We ran HSE06 on a Si atom (bonded to 1 H at 1.49 Å and 3 Si at 2.34 to 2.35 Å; 0.8 Å into the Si from the interface) in a stack of SiO2/Si(111) (remark: one small model of the interface) and found that its ground-state IAO charge of Si is 0.11 e.

When a Si atom (bonded to 1 O at 1.60 Å, 1 N at 1.76 Å and 2 C at 1.84 to 1.88 Å; 1.8 Å from the defect's centre; 0.8 Å into the 4H-SiC from the interface) at a C dangling bond (backed by three Si) (charge 0; spin moment 1 μB; 0.8 Å into the 4H-SiC from the interface) in a stack of SiO2/4H-SiC(11-20) structure after nitridation is calculated with HSE06 (remark: one small model of the interface), the ground-state IAO charge of Si is 1.39 e.